According to TPSS, hexagonal dimanganese nitride (P6₃/mmc) (biaxially strained by +2.4% in the (0001) plane) has an electronic density of states near the Fermi level (within about 0.2 eV) of 0.836 states/eV per atom, an energy difference ΔE with respect to the unstrained lattice of 18.14 meV/atom and an average in-plane normal stress (+ tensile, − compressive) of 13.70 GPa.